monoclinic HfO2, As_{O}, 4-fold Hf-coordinated O site, mean distance 2.20 Å, total magnetic moment 0 μB for q = +5 and 1 μB for q = +4, metastable configuration for q = +5
functional: DD-r2SCAN
remark: it has rearranged away from the named sites; one charge is never the lowest (negative U); an unsure charge correction; such values missed their lab check
vertical emission energy for radiative capture of an electron by the defect in charge state +5: 1.73 eV
vertical excitation energy from the defect level to the CBM, initial charge state +4: 6.35 eV